DFT results

At the SevenNet-0 (machine-learned potential) level, AsTeY2 in #160 shows a polycrystalline shear modulus in the Voigt-Reuss-Hill approximation of 26.75 GPa, an aggregate Young's modulus Y (VRH) of 70.15 GPa, a C11 of 91.86 GPa, a C12 of 42.56 GPa, a C13 of 46.51 GPa and a C33 of 103.7 GPa.